Simulation summary

We ran r2SCAN+rVV10 on rhombohedral Ca2LaZn2Si2 (space group R-3m) and found that its layer thickness d (between outermost atomic centres) is 8.33 Å, its strain ε of the layer when freed from the bulk is 0.2 %, its interlayer d-spacing of the bulk is 11.86 Å and its minimum interatomic separation between neighbouring layers is 4.16 Å. We ran r2SCAN+rVV10 on hexagonal WS2 (space group P63/mmc) and found that its layer thickness d (between outermost atomic centres) is 3.12 Å, its strain ε of the layer when freed from the bulk is 0.0 %, its interlayer d-spacing of the bulk is 6.25 Å and its minimum interatomic separation between neighbouring layers is 3.62 Å.